Simulation summary

- CsNaMg2As2 (P4mm): PET-MAD-S 1.6 (machine-learned potential) volume 28.8 Å³/atom
- SrCuTeF (P4/nmm), -1.2% axial strain in the [100] direction: DFT-HSE06 theoretical smallest direct gap 2.542 eV
- Pt4Au (C2/m): DFT-r2SCAN density of states within about 0.4 eV of the Fermi level 1.204 states/eV per atom, highest zone-centre vibration of the computed cell 186.1 cm⁻¹
- Au2In2PbSb (R3m): DFT-PBEsol bulk modulus 69 GPa
- Sc4PAsBi2 (P2/m): PET-OMat-S (machine-learned potential) (remark: without LO-TO splitting) top optical phonon 291 cm-1
- HfTiSnO6 (P312): revTPSS hole mass (harmonic mean over directions) 1.162 m_e
- MgCdZn2Se4 (Amm2): r2SCAN+D3(BJ) (remark: without LO-TO splitting) top optical phonon 306 cm-1
- ZrAgAl2 (P4/mmm): MS-PBEl density of states within about 0.2 eV of the Fermi level 0.382 states/eV per atom, mean Fermi velocity 5.944 10⁵ m/s